First-principles data

crystal & space group & system & method & E_f [eV] \\
\hline
ordered Sc0.5In0.5N & R-3m & Sc(In)^0, supercell size: 28 atoms, reference: pure elements & DFT (PBEsol) & -4.38 \\